Calculated properties

* Au2AgZn (R-3m): SevenNet-l3i5 (machine-learned potential) wavenumber of the lowest-lying optical phonon at the Brillouin zone centre (negative if imaginary) 44.54 cm-1
* Fe2Zr3Si4 (C2/m): SevenNet-0 (machine-learned potential) wavenumber of the lowest-lying optical phonon at the Brillouin zone centre (negative if imaginary) 74.84 cm-1
* CuZn2Al (Pmmn): MACE-MPA-0 (machine-learned potential) wavenumber of the lowest-lying optical phonon at the Brillouin zone centre (negative if imaginary) 82.60 cm-1
* Zr4SiC2P (P-6m2): PBEsol wavenumber of the lowest-lying optical phonon at the Brillouin zone centre (negative if imaginary) 99.54 cm-1
* Hf2Co2Zn (Immm): PET-OMat-S (machine-learned potential) wavenumber of the lowest-lying optical phonon at the Brillouin zone centre (negative if imaginary) 114.7 cm-1
* CdHgZn3Te5 (Cm): PET-OMAD-S (machine-learned potential) wavenumber of the lowest-lying optical phonon at the Brillouin zone centre (negative if imaginary) 25.40 cm-1
* ordered In0.6Al0.4P0.2Sb0.8 (R3m): PBEsol wavenumber of the lowest-lying optical phonon at the Brillouin zone centre (negative if imaginary) 26.65 cm-1
* PtNi2Cu3 (P-6m2): SevenNet-0 (machine-learned potential) wavenumber of the lowest-lying optical phonon at the Brillouin zone centre (negative if imaginary) 41.11 cm-1
* Ti3VC2N2 (C2/m): PBEsol wavenumber of the lowest-lying optical phonon at the Brillouin zone centre (negative if imaginary) 193.1 cm-1
* Nb2Co2GaSb (I-42d): SevenNet-l3i5+D3(BJ) (machine-learned potential) wavenumber of the lowest-lying optical phonon at the Brillouin zone centre (negative if imaginary) 90.17 cm-1
* YIr3 (C2/m): PBEsol wavenumber of the lowest-lying optical phonon at the Brillouin zone centre (negative if imaginary) 31.68 cm-1
* CrPd8 (I4/mmm): r2SCAN (remark: not the ground state) wavenumber of the lowest-lying optical phonon at the Brillouin zone centre (negative if imaginary) 110.2 cm-1
* RhGa4 (P-42_1c): PBEsol wavenumber of the lowest-lying optical phonon at the Brillouin zone centre (negative if imaginary) 18.02 cm-1
* Ba2IrO3 (Immm): SevenNet-0 (machine-learned potential) wavenumber of the lowest-lying optical phonon at the Brillouin zone centre (negative if imaginary) 72.43 cm-1
* Cs2LiIrBr6 (P-3m1): PET-OMAD-S (machine-learned potential) wavenumber of the lowest-lying optical phonon at the Brillouin zone centre (negative if imaginary) 38.23 cm-1
* ordered In0.75Ga0.25P0.5Sb0.5 (R3m): PET-MAD-S 1.6 (machine-learned potential) wavenumber of the lowest-lying optical phonon at the Brillouin zone centre (negative if imaginary) 32.50 cm-1